- BaY$_2$Si$_2$O$_7$F$_2$ (space group P$\bar{1}$): GW (G₀W₀@r2SCAN) computed least direct gap 8.18 eV, quasiparticle weight at valence top 0.79, quasiparticle weight at conduction bottom 0.86, computed band gap with spin-orbit coupling 8.18 eV, computed least direct gap with spin-orbit coupling 8.18 eV
- MnSbS2Cl (space group Pnma): HSE computed least direct gap 2.67 eV, computed band gap with spin-orbit coupling 2.45 eV